Simulation summary

Lu2SiO4(SO4) in #119 by r2SCAN => self-trapping energy for holes 0.54 eV, self-trapped hole (STH) level above E_v 1.71 eV, depth of the small hole polaron state localised on oxygen 1.71 eV